MoCl4* + B* → MoCl3* + BCl* step on the (321) surface of Mo by harmonic transition-state theory on r²SCAN+rVV10//rev-vdW-DF2 (remark: the same calculation in rev-vdW-DF2 missed its lab check on barriers; a lower path, on which other bonds change too, may exist; a reactant or product has no intact minimum) => lg(k_f/s⁻¹) at 200 °C, site-normalised, unit coverages -0.1, lg(k_f/s⁻¹) at 300 °C, site-normalised, unit coverages 2.0, lg(k_f/s⁻¹) at 400 °C, site-normalised, unit coverages 3.5